First-principles data

When an In atom (neighbours O at 2.10, 2.15, 2.15, 2.18 and 2.19 Å; nearest metal Zn at 2.92 Å; 4.38 Å from the defect) at an O vacancy (charge +1; the missing O was bonded to 3 In; nearest metals In at 1.8 Å, In at 2.0 Å, In at 2.2 Å, Zn at 3.2 Å and Zn at 3.4 Å) in reduced-density amorphous InGaZnO4 (ρ = 4.75 g cm⁻³) is calculated with HSE06 on r²SCAN geometries (remark: a learned potential made the glass; this form is never the stable one in HSE06), the s contribution to the local spin moment in the PAW sphere is 0.004 electrons, the α minus β p-electron population in the atom's PAW sphere is 0.000 electrons and the d-projected spin population within the atomic PAW sphere is 0.001 electrons.